Computed values

Calculations on W₅Mo in No. 12 with DFT (r2SCAN) yield an unscreened Drude plasma frequency ħω_p of 7.37 eV, a lowest plasmon energy ħω_pl of 10.41 eV, a percentage of solar radiation absorbed by an opaque slab of 38 %, a visible light transmittance of a 10 nm film of 16 %, a bandwidth of hyperbolic dispersion of 0.00 eV and an average imaginary part of the interband relative permittivity (800–2500 nm) of 21. Calculations on ZrPd₅Al in No. 123 with DFT (r2SCAN) yield an unscreened Drude plasma frequency ħω_p of 4.06 eV, a smallest eigenvalue of the unscreened plasma frequency tensor of 3.31 eV, a lowest plasmon energy ħω_pl of 9.58 eV, an interband threshold energy Eib of 0.68 eV, a percentage of solar radiation absorbed by an opaque slab of 46 % and a visible light transmittance of a 10 nm film of 10 %. With DFT (r2SCAN), we obtain for LaRuPdSi2 in I-4m2 an unscreened Drude plasma frequency ħω_p of 3.94 eV, a smallest eigenvalue of the unscreened plasma frequency tensor of 3.37 eV, a lowest plasmon energy ħω_pl of 15.14 eV, a plasmonic quality factor −ε1/ε2 at 633 nm of 0.11, a percentage of solar radiation absorbed by an opaque slab of 46 % and a visible light transmittance of a 10 nm film of 32 %. Calculations on Re₂SbO₆ in No. 15 with DFT (r2SCAN) yield an unscreened Drude plasma frequency ħω_p of 2.49 eV, a smallest eigenvalue of the unscreened plasma frequency tensor of 0.63 eV, a percentage of solar radiation absorbed by an opaque slab of 64 %, a visible light transmittance of a 10 nm film of 64 %, a bandwidth of hyperbolic dispersion of 0.23 eV and an average imaginary part of the interband relative permittivity (800–2500 nm) of 13. Calculations on SrMgPdGe₂ in No. 119 with DFT (r2SCAN) yield an unscreened Drude plasma frequency ħω_p of 4.32 eV, a smallest eigenvalue of the unscreened plasma frequency tensor of 4.09 eV, a lowest plasmon energy ħω_pl of 13.82 eV, a percentage of solar radiation absorbed by an opaque slab of 49 %, a visible light transmittance of a 10 nm film of 35 % and a bandwidth of hyperbolic dispersion of 0.00 eV. With DFT (r2SCAN), we obtain for HoCoSi₂ in No. 63 an unscreened Drude plasma frequency ħω_p of 4.78 eV, a smallest eigenvalue of the unscreened plasma frequency tensor of 2.79 eV, a lowest plasmon energy ħω_pl of 17.58 eV, a percentage of solar radiation absorbed by an opaque slab of 46 %, a visible light transmittance of a 10 nm film of 38 % and a bandwidth of hyperbolic dispersion of 0.00 eV. Calculations on BaNiGa in No. 12 with r²SCAN+rVV10 yield an unscreened Drude plasma frequency ħω_p of 1.91 eV, a smallest eigenvalue of the unscreened plasma frequency tensor of 1.49 eV, a lowest plasmon energy ħω_pl of 10.04 eV, a plasmonic quality factor −ε1/ε2 at 633 nm of 0.23, a percentage of solar radiation absorbed by an opaque slab of 46 % and a visible light transmittance of a 10 nm film of 38 %. Calculations on Ta₃Ru in No. 63 with DFT (r2SCAN) yield an unscreened Drude plasma frequency ħω_p of 4.88 eV, a smallest eigenvalue of the unscreened plasma frequency tensor of 4.29 eV, a lowest plasmon energy ħω_pl of 15.58 eV, a plasmonic quality factor −ε1/ε2 at 633 nm of 0.17, a percentage of solar radiation absorbed by an opaque slab of 34 % and a visible light transmittance of a 10 nm film of 14 %. With DFT (r2SCAN), we obtain for Ca₃Ga₂Al₄ in No. 12 an unscreened Drude plasma frequency ħω_p of 3.03 eV, a smallest eigenvalue of the unscreened plasma frequency tensor of 2.52 eV, a lowest plasmon energy ħω_pl of 12.88 eV, a percentage of solar radiation absorbed by an opaque slab of 43 %, a visible light transmittance of a 10 nm film of 18 % and a bandwidth of hyperbolic dispersion of 0.00 eV. With r²SCAN+rVV10, we obtain for Sr2LaAl2Sb4 in C2/m an unscreened Drude plasma frequency ħω_p of 2.47 eV, a smallest eigenvalue of the unscreened plasma frequency tensor of 1.14 eV, a lowest plasmon energy ħω_pl of 13.21 eV, a percentage of solar radiation absorbed by an opaque slab of 61 %, a visible light transmittance of a 10 nm film of 37 % and a bandwidth of hyperbolic dispersion of 0.57 eV. With DFT (r2SCAN), we obtain for Mg4IrAg3 in P4/mmm an unscreened Drude plasma frequency ħω_p of 6.25 eV, a smallest eigenvalue of the unscreened plasma frequency tensor of 5.41 eV, a lowest plasmon energy ħω_pl of 8.19 eV, a plasmonic quality factor −ε1/ε2 at 633 nm of 0.95, a percentage of solar radiation absorbed by an opaque slab of 24 % and a visible light transmittance of a 10 nm film of 27 %. With DFT (r2SCAN), we obtain for Sr₃ScIn₁₂ in No. 123 an unscreened Drude plasma frequency ħω_p of 5.47 eV, a smallest eigenvalue of the unscreened plasma frequency tensor of 5.05 eV, a lowest plasmon energy ħω_pl of 11.49 eV, a plasmonic quality factor −ε1/ε2 at 633 nm of 1.3, a percentage of solar radiation absorbed by an opaque slab of 22 % and a visible light transmittance of a 10 nm film of 24 %.